CaF₆Sn₂ in P1̄; the Bethe-Salpeter equation (on r2SCAN's bands); total oscillator strength density of the lowest-lying bright exciton 1.40 per nm³; singlet–triplet exchange splitting of the lowest exciton 730.1 meV; first bright exciton's oscillator strength in its most strongly absorbed polarisation 4.2 per nm³; S_1 exciton binding energy (BSE) 0.937 eV; energy offset ΔE of the lowest optically bright exciton from the lowest singlet state 358 meV
Ge₃Mo₃Ti₂ in Fmm2; r2SCAN+rVV10, from the Fermi surface; ⟨ħω_p⟩ 2.17 eV
N₂NiSc₂ in I4/mmm; r²SCAN; net magnetic moment μ 0.00 Bohr magnetons per atom
ScSe₂Y in R3̄m; r²SCAN; lowest plasma energy E_p over electric-field directions 5.71 eV; flat-surface solar absorptance 34 %; −ε′/ε″ (633 nm) 1.69; optical reflectance for 633 nm light 67 %; luminous transmittance T_lum at a film thickness of 10 nm 75 %
BiLiTe₂ in Fdd2; r2SCAN+D4; cell volume per atom 30.2 Å³ per atom
B₃Be₂O₂₄P₇ in C222; r2SCAN+rVV10; cell volume per atom 13.8 Å³ per atom
B₂CaCo₂ in I4/mmm; PBEsol; electron-phonon resistivity at room temperature along the direction of highest conductivity 18.43 μΩ·cm; ratio of the largest to the smallest principal resistivity 1.98; ρ(300 K) for 8 nm × 8 nm wire 44.2 μΩ·cm
O₅TeTlV in Cc; r2SCAN+rVV10; mass density 6.29 g cm⁻³; ΔE vs. competing phases 34 meV/atom; E_coh 4.73 eV/atom; vs experiment: O5TeTlV (Pna21): density 6.103 g/cm³ (single crystal, calculated from X-ray cell, X-ray diffraction)